Computed values

Compound	Space group	Case	Functional	Remark	Result
trigonal VTaNbC3	P3m1, #156	neutral v(Nb) defect, 24-atom simulation cell, with respect to the elemental phases	DFT (PBEsol)	-	ΔEf 4.9 eV
monoclinic PbSi5	C2/m, #12	(110) facet, 11.6 Å thin film	DFT (PBE)	doubtful: it includes the strain energy of another functional's geometry	surface energy per unit area 1.0 J/m2
orthorhombic Ti3WCN	Imm2, #44	(010) facet, 6.4 Å thin film	PET-OMat-S (machine-learned potential)	-	surface energy per unit area 1.8 J/m2
cubic ZrPtGe	F-43m, #216	(110) facet, 10.8 Å thin film	HSE06@PBE	-	calculated bandgap 0.3 eV
monoclinic Al5InN6	C2/m, #12	-	PET-OMat-S (machine-learned potential)	-	ΔEf -0.9 eV per atom
tetragonal tin(II) tungstate	I4_1md, #109	(110) facet, 9.5 Å thin film	DFT (PBEsol)	doubtful: the cell isn't fully relaxed	conduction band minimum below the vacuum level 4.4 eV
orthorhombic InGa2As3	Imm2, #44	-	DFT (PBEsol)	-	lattice parameter a 4.112 Å; b-axis length 12.33 Å; unit cell dimension c 5.821 Å; ρ_calc 5.389 g/cm3; average nearest-neighbor distance 2.487 Å; minimum nearest-neighbour distance 2.463 Å
CoAuIn4	R-3m	(11-20) surface, 6.8 Å film	DFT (PBE)	-	surface energy per unit area 0.7 J/m2